Simulation summary

At the GGA-PBEsol level, a N_O center (next to 2 Ir and 1 Ru) in RuIrO4 (space group Cmmm, orthorhombic) (under -1.5% of biaxial strain in the (100) plane ({110} on the underlying tetragonal axes), 1 in 16) shows a density of states within about 0.4 eV of the Fermi level of 0.479 states/eV per atom.

At the AM05 level, a N_i (q = 0) center in V2H (space group I41/amd, tetragonal) (24-atom cell) shows a density of states within about 0.4 eV of the Fermi level of 0.540 states/eV per atom.